compound & symmetry & case & theory & cell volume per atom [Å^3/atom] \\
\hline
Al$_{2}$GaIn$_{3}$N$_{6}$ & P3m1 & +0.5% biaxial strain in the (10-10) plane & DFT-PBEsol & 13.2 \\